Computed values

Crystal, Symmetry, Case, Method, Remark, Result, measured
monoclinic Cu2CdGeSe3Te, "Cm, #8", +1% strain applied along the [010] axis, HSE06, -, calculated smallest valence-to-conduction band gap at the same k-point 0.815 eV; E_strained − E_unstrained 0.517 meV/atom; σ_uniaxial (tensile > 0) 0.677 GPa, -
rhombohedral Al4C3, "R-3m, #166", +3% strain applied along the [11-20] axis, RS-DDH, -, calculated smallest valence-to-conduction band gap at the same k-point 2.797 eV, -
orthorhombic Rb2Pt3Te4 (rubidium platinum telluride), "Fmmm, #69", -, r2SCAN, -, calculated smallest valence-to-conduction band gap at the same k-point 1.216 eV, -
Zn4S3Se, P-4m2, at 4 GPa, HSE06, -, calculated smallest valence-to-conduction band gap at the same k-point 3.155 eV, -
trigonal GaBP2, "P3m1, #156", (10-10) in-plane biaxial strain of +2.4%, PBEsol, doubtful: the gap is so narrow that the bands may be crossed or inverted, calculated smallest valence-to-conduction band gap at the same k-point 0.874 eV, -
hexagonal RbAgTe (rubidium silver telluride), "P6_3/mmc, #194", -, HSE06, -, calculated smallest valence-to-conduction band gap at the same k-point 1.280 eV, -
monoclinic CdBi2Te2Se2, "C2, #5", in the CdIn2Te2Se2 lattice, r2SCAN-L, -, calculated smallest valence-to-conduction band gap at the same k-point 0.973 eV, -
CaLaAsSe, R3m, -, DD-RSH-CAM+SOC, -, calculated smallest valence-to-conduction band gap at the same k-point 1.846 eV, -
tetragonal NaLiCuPS4, "I-4, #82", (001) in-plane biaxial strain of +0.8%, HSE06, -, calculated smallest valence-to-conduction band gap at the same k-point 3.278 eV, -
tetragonal CdZnSn2As4 (cadmium zinc tin arsenide), "I-4, #82", under 3 GPa pressure, r2SCAN, -, calculated smallest valence-to-conduction band gap at the same k-point 0.320 eV, -
trigonal SrCa2As2 (strontium calcium arsenide), "P-3m1, #164", (0001) in-plane biaxial strain of +2.4%, HSE06, -, calculated smallest valence-to-conduction band gap at the same k-point 2.102 eV, -
trigonal CaMg2Sb2 (calcium magnesium antimonide), "P-3m1, #164", +1.5% axial strain along [11-20] at fixed cross-section, BLYP, -, calculated smallest valence-to-conduction band gap at the same k-point 1.337 eV, -
tetragonal Cd2SeTe, "P-4m2, #115", -2.25% strain applied along the [001] axis, HSE06, -, calculated smallest valence-to-conduction band gap at the same k-point 1.357 eV; E_strained − E_unstrained 1.277 meV/atom; σ_uniaxial (tensile > 0) -0.550 GPa, -
rhombohedral ZnAl4P4S, "R3m, #160", in the ZnGa4P4S lattice, r2SCAN, -, calculated smallest valence-to-conduction band gap at the same k-point 2.751 eV, -
tetragonal BeCdSi2As4, "I-4, #82", -1.5% strain applied along the [001] axis, r2SCAN, -, calculated smallest valence-to-conduction band gap at the same k-point 1.527 eV, -
Pb2ZnS3, C2/m, -, HSE06, -, calculated smallest valence-to-conduction band gap at the same k-point 1.957 eV, -
monoclinic Y2Ge2O7, "C2/m, #12", (001) in-plane biaxial strain of +2%, evGW0@r2SCAN, -, calculated smallest valence-to-conduction band gap at the same k-point 6.619 eV, -
rhombohedral Ga7P3As2Sb2, "R3m, #160", -, TASK, -, calculated smallest valence-to-conduction band gap at the same k-point 0.302 eV, -
cubic V4Co4SiGe3, "P-43m, #215", under 16 GPa pressure, HSE06, -, calculated smallest valence-to-conduction band gap at the same k-point 2.010 eV, -
cubic MgZrIrTl intermetallic, "F-43m, #216", -, GW (G0W0@PBE), -, calculated smallest valence-to-conduction band gap at the same k-point 1.112 eV, -
trigonal Li3LaAs2 (lithium lanthanum arsenide), "P-3m1, #164", in the Li3LaSb2 lattice, PBEsol, -, calculated smallest valence-to-conduction band gap at the same k-point 1.023 eV, -
chalcopyrite CuGaSe2, -, under 1 GPa pressure, PBEsol, -, calculated smallest valence-to-conduction band gap at the same k-point 0.178 eV, "CuGaSe2 (chalcopyrite, I-42d) at ambient pressure: band gap = 1.68 eV (300 K)"
tetragonal BaYSe2F, "P4/mmm, #123", (001) in-plane biaxial strain of -2%, HISS, -, calculated smallest valence-to-conduction band gap at the same k-point 3.134 eV, -
monoclinic Al2B2SbAs3, "Cm, #8", -, HISS, doubtful, calculated smallest valence-to-conduction band gap at the same k-point 0.407 eV, -